| formula | space group | case | functional | remark | formation enthalpy [eV] |
|---|---|---|---|---|---|
| tetragonal LaCu2GaSn | No. 129 | neutral Cu-on-La antisite (CuLa), 30-atom cell, from the pure elements | r2SCAN+SOC | doubtful: it includes the strain energy of another functional's geometry | 4.19 |
| Zr2IrPt3Si4 | P-4m2 | neutral Si interstitial, 40-atom cell, from the pure elements | DFT (r2SCAN) | - | 3.71 |
| tetragonal Ti2NbC2N | No. 107 | neutral Ti vacancy (VTi) (next to 2 C and 4 N), 30-atom cell, from the pure elements | PET-OMat-S (machine-learned potential) | - | 4.46 |
| rhombohedral MgScAu4Al2 | No. 166 | neutral Al-on-Au antisite (AlAu) (next to 4 Al, 6 Au, 3 Mg and 1 Sc), 32-atom cell, from the pure elements | r2SCAN+rVV10 | doubtful: it includes the strain energy of another functional's geometry | 0.70 |
| orthorhombic TiMo5PtAl | No. 25 | neutral Ti-on-Al antisite (TiAl), 32-atom cell, from the pure elements | hybrid DFT (HSE06) | doubtful: it includes the strain energy of another functional's geometry | 0.46 |
| tetragonal La2Au3Ga5 | No. 115 | neutral Ga vacancy (VGa) (site 2 of 4), 30-atom cell, from the pure elements | SCAN+rVV10 | doubtful: it includes the strain energy of another functional's geometry | 1.07 |
| tetragonal Pt5SiBi | No. 123 | neutral Pt vacancy (VPt) (11-fold site), 28-atom cell, from the pure elements | PET-MAD-S 1.6 (machine-learned potential) | - | 1.01 |
| rhombohedral YScO2 | No. 166 | neutral Sc vacancy (VSc), 28-atom cell, from the pure elements | r2SCAN+rVV10 | - | 2.90 |
| orthorhombic LaIrAl | No. 62 | neutral Al-on-La antisite (AlLa), 24-atom cell, from the pure elements | rev-vdW-DF2 | doubtful: it includes the strain energy of another functional's geometry | 1.04 |
| orthorhombic Li2SrAsH | No. 63 | neutral Li interstitial (Li_i), 40-atom cell, from the pure elements | hybrid DFT (HSE06) | doubtful: it includes the strain energy of another functional's geometry | 1.94 |
| monoclinic Rb2KTlBr4 | No. 10 | neutral Rb vacancy (VRb) (site 2 of 2), 32-atom cell, from the pure elements | DFT (LDA) | doubtful: it includes the strain energy of another functional's geometry | 4.48 |
| trigonal Zr6IrTe2 | No. 157 | neutral Te vacancy (VTe), 27-atom cell, from the pure elements | SevenNet-l3i5 (machine-learned potential) | - | 2.83 |
| monoclinic Mo4As3P | No. 6 | neutral P vacancy (VP), 32-atom cell, from the pure elements | DFT (r2SCAN) | - | 3.57 |
| tetragonal GaAl3N4 | No. 115 | neutral N vacancy (VN) (next to 2 Al and 2 Ga), 32-atom cell, from the pure elements | r2SCAN+rVV10 | - | 5.18 |
| ZrBi | P213 | neutral C interstitial, 32-atom cell, Zr-rich | DFT (LDA) | doubtful: it includes the strain energy of another functional's geometry | 1.16 |
| Mo3Se3I | R-3 | neutral Mo vacancy, 28-atom cell, from the pure elements | DFT (LDA) | doubtful: it includes the strain energy of another functional's geometry | 2.24 |